Computed values

According to r2SCAN+rVV10, a C atom (in CH3AlCl; bonded to 3 H and Al) of reacted AlMe2Cl (split into CH3AlCl2 (with Cl from the slab, on Cl) and CH3 (on Si)) on Cl-terminated α-cristobalite SiO$_2$(101) (4.9 Cl/nm²) (adsorbate coverage of 0.61 per nm²) (remark: other products may be lower) has a d_C-H of 1.09 Å, a d_C-Al of 1.93 Å and a height relative to the topmost heavy atom of the surface before adsorption of 1.6 Å.